crystal	system	method	remark	initial-state part of the Mo 3d shift (relative to the mean line inside the monolayer MoS2 without the defect) [eV]	final-state (screening) part of the Mo 3d shift (relative to the mean line inside the monolayer MoS2 without the defect) [eV]
a-HfO2 on monolayer MoS2	Mo atom (bonded to 5 S at 2.36 to 2.40 Å and 1 Cl at 2.81 Å; bonded to the added Cl; 3.0 Å into the monolayer MoS2 from the other interface) at Cl on S's site with added H (charge 0; spin moment 2 μB; 0.5 Å into the monolayer MoS2 from the interface) in a stack	PBEsol ΔSCF on HSE06+D3(BJ) geometries	atoms' shifts narrowly missed their lab check; one small model of the interface	-0.62	-0.09